Simulation summary

Calculations on Sc6Ni5Ru (Cmmm) with r²SCAN yield a volume of 15.7 Å³ per atom.
With r2SCAN+rVV10 shifted to the HSE06 gap, we obtain for CeRbS2Cl (P2_1/m) a computed onset above band gap of 0.31 eV, an onset of direct absorption at 10 per μm of 2.67 eV, a direct absorption at 589 nm of 0.00 per μm and an efficiency of an ideal solar cell 0.5 μm thick by direct absorption of 10.0 %.